DFT results

At the r2SCAN + spin-orbit coupling level, KLiTlCl3 [P21/m] shows a spin splitting ΔEVB of 0.00 meV, a k-linear spin-splitting coefficient of the valence band of 0.00 eV Å, a spin splitting of the conduction band of 0.00 meV and a k-linear conduction-band spin-splitting coefficient of 0.00 eV Å. At the r²SCAN level, AgCuSe₃Zr [P2₁/m] shows a shear modulus G of 11.7 GPa, a modulus of elasticity of 32.2 GPa, a transverse contraction ratio of 0.37, a crystallographic density Dx of 6.32 g/cm3, a bulk modulus B of 31.5 GPa and a universal elastic anisotropy (AU) of 12.